DFT results

With rev-vdW-DF2, we obtain for the reaction SiH4* → SiH3* + H* on Si-terminated tetragonal WSi2(112) precovered with 4.0 N(CH3)2 per nm² (1.24 nm² cell) a r(Si···H) of the scissile bond in the transition structure of 1.81 angstrom, a magnitude of the imaginary frequency at the transition state in the rigid-slab approximation of 292 cm⁻¹, a q_ads(TS), net Bader charge of -0.43 e and a change in forward activation energy on including zero-point energy of -0.04 eV.

With rev-vdW-DF2, we obtain for the surface reaction SiH3N(CH3)2* → SiH2N(CH3)2* + H* on nickel-terminated δ-Ni2Si(100) (axes b < a < c) precovered with 5.7 chlorine atoms/nm² (supercell area of 1.05 nm²) (remark: the layer rearranges into a higher form than its reference, and a lower one may exist) a r(Si···H) of the scissile bond in the transition structure of 1.94 angstrom, a magnitude of the imaginary frequency at the transition state in the rigid-slab approximation of 47 cm⁻¹, a q_ads(TS), net Bader charge of 0.26 e and a change in forward activation energy on including zero-point energy of -0.02 eV.

Calculations on the elementary step *SiHCH3 → *SiCH3 + *H over Sc/Si-terminated ScSi(010) (lattice parameters ordered c < a < b) with rev-vdW-DF2 yield a r(Si···H) of the scissile bond in the transition structure of 2.40 angstrom, a magnitude of the imaginary frequency at the transition state in the rigid-slab approximation of 261 cm⁻¹, a q_ads(TS), net Bader charge of -1.20 e and a change in forward activation energy on including zero-point energy of -0.08 eV.